Computed values

We ran HSE on a (010)-oriented Li3O4Os surface (C2/m) (7.2 Å slab) (remark: not the ground state; doubtful: it includes the strain energy of another functional's geometry) and found that its surface energy σ is 0.98 J/m2. We ran r²SCAN on the (010) surface of WVO4 (Pbcn) (5.5 Å film) (remark: not the ground state) and found that its EA is 4.67 eV. When the Sn_Si defect in NiSi (Pmmn) (site fraction 1/16) is calculated with GGA-PBEsol, the substitution energy is 1.81 eV. We ran r²SCAN on Ni substituting for Hg in HgTe (F-43m) (1 in 16) and found that its substitution energy is 0.75 eV. When the (100) surface of TaNbPd (P4/nmm) (4.9 Å film) is calculated with r²SCAN+SOC, the WF is 3.91 eV. We ran GGA-PBEsol on a (110) film of HgZnS2 (about 8 Å thick (on the ordered crystal's own axes), with Se for the outermost S) and found that its ionization energy is 5.67 eV. When In2Ir3ScZr (Pm) is calculated with r²SCAN, the average distance d_avg from Sc to the 11 nearest atoms is 2.965 Å and the average distance d_avg from Zr to the 11 nearest atoms is 2.965 Å. We ran r²SCAN on VMo4 (C2/m) and found that its V/N is 15.1 Å3/atom. We ran HSEsol on a sheet of BiSb2GaSe6 and found that its calculated largest spacing between adjacent energy levels near the Fermi level is 0.994 eV and its calculated highest occupied to lowest unoccupied eigenvalue gap is 0.994 eV. When a (10-11)-oriented Al2La2Se surface (R-3m) (14.9 Å slab) is calculated with N12 (remark: doubtful: it includes the strain energy of another functional's geometry), the surface energy σ is 1.27 J/m2. When Al7Rh8Sb (Fd-3m) (distant pair) is calculated with r²SCAN, the average DOS within approximately ±0.4 eV of the Fermi level is 0.519 states/eV per atom and the energy change ΔE on forming the pair from isolated defects is -0.136 eV. We ran SevenNet-l3i5 (machine-learned potential) on a (110)-oriented Mo2NbW3 surface (Imma) (6.1 Å slab) and found that its surface energy σ is 3.90 J/m2. We ran r²SCAN+rVV10 on the (010) surface of InAl2AsSb2 (Imm2) (6.5 Å film) and found that its ionization energy is 5.33 eV. We ran SG4 on B3C2Hf15N10 (C2/m) (two solute atoms near each other) (remark: doubtful: it includes the strain energy of another functional's geometry) and found that its energy change ΔE on forming the pair from isolated defects is 0.062 eV. We ran HSE on the Sc_Ga[0] defect (site 1 of 4) in AlGa4N6Sc (P3m1) (calculated in a cell of 36 atoms) and found that its calculated largest spacing between adjacent energy levels near the Fermi level is 3.808 eV and its calculated highest occupied to lowest unoccupied eigenvalue gap is 3.808 eV. When the H_i[0] defect in PtSeTe (C2/m) (calculated in a cell of 36 atoms) is calculated with vdW-DF-C09, the average DOS within approximately ±0.4 eV of the Fermi level is 0.352 states/eV per atom. We ran HSE on the V_Ni[0] defect (site 1 of 2) in La4Ni3Sb8 (Fmm2) (calculated in a cell of 30 atoms) and found that its average DOS within approximately ±0.4 eV of the Fermi level is 0.407 states/eV per atom. When the Co_i[0] defect in Al3CoNiPtZr3 (P3) (27-atom cell, μ_i = μ_i(pure element)) is calculated with HSE (remark: doubtful: it includes the strain energy of another functional's geometry), the E_f is 2.96 eV. When a neutral Ga vacancy (site 2 of 3) in La2PtZn3Ga4 (P-4m2) (40-atom cell, from the pure elements) is calculated with HSE (remark: doubtful: it includes the strain energy of another functional's geometry), the E_f is 1.57 eV. When the V_Cl[0] defect (site 1 of 3) in Cl7Mo2O2Tl (Pmmn) (calculated in a cell of 24 atoms) is calculated with DD-RSH-CAM, the total magnetic moment per cell is 3 μ_B and the largest local spin magnetic moment μ_spin is 0.998 μ_B. We ran r²SCAN+rVV10 on a (001)-oriented B3FeMn surface (Cmcm) (7.4 Å slab) and found that its WF is 5.26 eV. We ran r²SCAN0 on HgSe2TeZn2 (P3m1) and found that its calculated largest spacing between adjacent energy levels near the Fermi level is 1.811 eV and its calculated highest occupied to lowest unoccupied eigenvalue gap is 1.811 eV. When NTi3 (R-3c) is calculated with GGA-PBEsol, the average DOS within approximately ±0.4 eV of the Fermi level is 0.800 states/eV per atom. We ran HSEsol on a (100)-oriented FeMn4Ni5 surface (C2/m) (11.5 Å slab) (remark: doubtful: it includes the strain energy of another functional's geometry) and found that its surface energy σ is 2.09 J/m2. We ran rev-vdW-DF2 on PtNi3CuAl3 (P4mm) and found that its average DOS within approximately ±0.4 eV of the Fermi level is 0.417 states/eV per atom. When a (100)-oriented NbRh2Zn surface (I4/mmm) (8.1 Å slab) is calculated with r²SCAN, the average nearest-neighbor distance is 2.634 Å, the geometric slab thickness excluding atomic radii is 6.408 Å and the shortest interatomic distance d_min is 2.606 Å. When a (001)-oriented O4RhTa surface (P2/c) (10.2 Å slab) is calculated with r²SCAN+rVV10, the EA is 5.53 eV. We ran PET-OMAD-S+D3(BJ) (machine-learned potential) on AgBaBiS3 (P21/m) and found that its softest optical mode frequency at q = 0 (negative if unstable) is 36.12 cm^-1. We ran sX-LDA on a (100)-cut slab of F2HTl (ca. 9 Å thick, in the ordered crystal's own setting, outermost F sites occupied by Cl) and found that its calculated min. direct gap is 3.507 eV. When the V_Pd[0] defect (next to 8 Mg and 2 Pd) in Mg9Pd3Sr (P-1) (26-atom cell, μ_i = μ_i(pure element)) is calculated with mBEEF (remark: doubtful: it includes the strain energy of another functional's geometry), the E_f is 2.81 eV. When the (001) surface of TaV2N (C2/m) (8.4 Å film) is calculated with GGA-PBEsol, the average nearest-neighbor distance is 1.956 Å, the geometric slab thickness excluding atomic radii is 7.473 Å and the shortest interatomic distance d_min is 1.832 Å. When a (010)-oriented Sn4Sr3Zn2 surface (C2/m) (9.3 Å slab) is calculated with HISS, the average DOS within approximately ±0.2 eV of the Fermi level is 0.359 states/eV per atom.